{"compound": "tin monoarsenide", "system": "thin (100)-oriented layer, approximately 8 Å thick, with Ga on the outermost Sn sites", "method": "PBEsol", "average nearest-neighbour interatomic distance [Å]": 2.500, "vertical distance between the top and bottom atoms [Å]": 6.425, "nearest-neighbour distance from a substitution site to the rest of the slab [Å]": 2.421}
{"compound": "Zr-Ti-Cu compound ZrTiCu", "space_group": "I4mm, no. 107", "system": "(110) surface, film thickness 8.6 Å", "method": "r²SCAN", "average nearest-neighbour interatomic distance [Å]": 2.618, "geometric slab thickness excluding atomic radii [Å]": 6.593, "minimum distance between any two atoms [Å]": 2.496}
{"compound": "hafnium gallium phosphide (Hf₆GaP₂)", "space_group": "P6̄2m, no. 189", "system": "(101̄0) surface, film thickness 12.3 Å", "method": "r²SCAN", "average nearest-neighbour interatomic distance [Å]": 2.691, "geometric slab thickness excluding atomic radii [Å]": 10.82, "minimum distance between any two atoms [Å]": 2.618}
{"compound": "sodium nickel dioxide", "space_group": "Pmmn, no. 59", "system": "(010) surface, film thickness 4.5 Å", "method": "r²SCAN", "average nearest-neighbour interatomic distance [Å]": 1.979, "geometric slab thickness excluding atomic radii [Å]": 2.507, "minimum distance between any two atoms [Å]": 1.860}